First-principles data

crystal, system, theory, remark, surface energy per unit area (mean of both faces) [J m-2], total energy relative to the bulk m-phase (P21/c) [meV per cation], energy of the parent bulk crystal relative to the bulk monoclinic (P21/c) phase [meV per cation], absolute vacuum-level difference between the two surfaces [eV]
a free-standing (100) film of 8 cation layers cut from antipolar orthorhombic (Pbca) HfO2, "indexed on a 10.0 × 5.2 × 5.0 Å cell, bare", HSE06 on r²SCAN+rVV10 geometries, not checked against measurements, 1.9, 457.7, 57.8, 0.00